{"formula": "OH-terminated α-cristobalite SiO2(101) with 4.9 single Si-OH groups per nm²", "case": "band of the Si-O stretch of OH bonded to Si (mixed with the bend of OH bonded to Si; motion of the slab's own bonds; 5 modes per cell) at the reacting site before the step O-H* + SiH2I2 → O-SiH2I* + HI, 1.6 nm² cell", "xc": "DFT-PBEsol", "⟨d⟩ of the stretching bonds [Å]": 1.641}
{"formula": "hydroxylated (-111)-oriented monoclinic HfO2 surface with 2.3 × 10¹⁴ terminal and 2.3 × 10¹⁴ bridging OH per cm²", "case": "band of the Al-O stretch of OH bonded to Al and Hf (mixed with the bend of OH bonded to Al and Hf; one mode per cell) at the reacting site after the step O-H* + AlMe3 → O-AlMe2* + CH4, 1.3 nm² cell", "xc": "rev-vdW-DF2", "remark": "the product may have lower forms", "⟨d⟩ of the stretching bonds [Å]": 1.865}
{"formula": "β-Si3N4(0001) with 6.0 NH2 and 6.0 NH per nm²", "case": "band of the N-H stretch of hydrogen-bonded NH2 bonded to Si (the lower in wavenumber of 2 such; one mode per cell) at the reacting site before the step N-H* + N-Hf(NH2)3* → (N)2Hf(NH2)2* + NH3 (earlier: HfCl4 binds at N-H and loses Cl as HCl, then NH3 replaces the grafted group's Cl with NH2, releasing HCl (three times)), 1.5 nm² cell", "xc": "rev-vdW-DF2", "⟨d⟩ of the stretching bonds [Å]": 1.037}